Computed values

Crystal, Symmetry, Theory, Maximum clamped-ion Pockels coefficient [pm/V]
Bi₂OSF₂, Pmc2₁, r²SCAN and r²SCAN+rVV10, 1.74
BaZn₃(CO₃)₄, R32, DFT (r2SCAN), 0.58